Task: estimate the optPBE-vdW result for CaCd₂AsSb [P3m1, trigonal].
Answer: bulk modulus B 43 GPa

Task: estimate the SevenNet-l3i5 (machine-learned potential) result for Mo₃Al₄ [I4/mmm, tetragonal] (on the lattice of Fe3Al4).
Answer: bulk modulus B 352 GPa

Task: estimate the PET-MAD-S 1.6 (machine-learned potential) result for Ag₂CdSiS₄ [I4̄2m, tetragonal].
Answer: bulk modulus B 60 GPa

Q: What does PET-MAD-S 1.6 (machine-learned potential) give for InYGa [P6̄2m, hexagonal]?
A: The bulk modulus B is 61 GPa.

Task: estimate the PET-OMat-S (machine-learned potential) result for Ni₂Cu₄Al [R3m, rhombohedral].
Answer: bulk modulus B 147 GPa

Task: estimate the DFT-r2SCAN result for SrWF₆ [Fm3̄m, cubic].
Answer: bulk modulus B 53 GPa

Task: estimate the DFT-PBEsol result for InAlPSb [P3m1, trigonal] (on the lattice of InGaPSb).
Answer: bulk modulus B 62 GPa

Task: estimate the DFT-PBEsol result for CuPdSn6 [R-3].
Answer: bulk modulus B 69 GPa

Task: estimate the DFT (LDA) result for ZnIn₂Se₄ [P4̄2m, tetragonal].
Answer: bulk modulus B 47 GPa

Q: What does PET-MAD-S 1.6 (machine-learned potential) give for V₁₂PbAs₃ [Fm3̄, cubic]?
A: The bulk modulus B is 187 GPa.

Q: What does SevenNet-l3i5 (machine-learned potential) give for LiAu₄ [Immm, orthorhombic]?
A: The bulk modulus B is 101 GPa.

Q: What does PET-OMat-S (machine-learned potential) give for Co₆Pt₂SiGe₃ [P3m1, trigonal]?
A: The bulk modulus B is 156 GPa.

Task: estimate the DFT-PBEsol result for CdSr₂O₃ [C2/c, monoclinic].
Answer: bulk modulus B 104 GPa

Task: estimate the PET-OMAD-S (machine-learned potential) result for Ba4Al [I4/m].
Answer: bulk modulus B 10 GPa

Task: estimate the SevenNet-l3i5 (machine-learned potential) result for Hg2Sn2AsSb3 [Cm].
Answer: bulk modulus B 34 GPa

Q: What does SevenNet-0+D3(BJ) (machine-learned potential) give for NaTaO₂ [P6₃/mmc, hexagonal]?
A: The bulk modulus B is 174 GPa.